Simulation summary

Formula  Case  Functional  Remark  Computed mean energy of the Ti d level in the gap (above the valence band edge) [eV]  Computed bottom of the Ti d level in the gap (above the valence band edge) [eV]  Computed top of the Ti d level in the gap (above the valence band edge) [eV]  Filling of the Ti d level in the gap [%]  Share on Ti of the Ti d level in the gap [%]
rutile GeO<sub>2</sub> (P42/mnm) with Ti at 2.08% of the Ge positions and a dopant density of 7.5 × 10²⁰ /cm³  periodic array of neutral dopants, at the undoped r2SCAN lattice, no spin-orbit coupling  LAK on r2SCAN geometries  not checked against measurements  2.90  2.90  2.90  0.0  86